Within DFT (r2SCAN), a (110)-oriented CuY$_2$La surface (space group P4/mmm, #123) (7.4 Å film) is found to have an average nearest-neighbor distance ⟨d$_{NN}$⟩ of 2.999 Å, a slab thickness between the outermost nuclei of 4.877 Å and a minimum atomic pair distance r$_{min}$ of 2.840 Å. Within hybrid DFT (HSE06), a (110)-oriented BiNa$_2$Rb surface (space group Fm-3m, #225) (8.5 Å film) is found to have an average nearest-neighbor distance ⟨d$_{NN}$⟩ of 3.335 Å, a slab thickness between the outermost nuclei of 5.997 Å and a minimum atomic pair distance r$_{min}$ of 3.170 Å.